Calculated properties

Crystal & Symmetry & Method & Remark & Energy relative to the composition-weighted average of ScTaO$_4$ and ScNbO$_4$ in their Cmmm forms [meV per atom] \\
\hline
Sc$_2$TaNbO$_8$ & Immm, no. 71 & r2SCAN & doubtful: the cell and its end members may not have kept one structure & 0.096 \\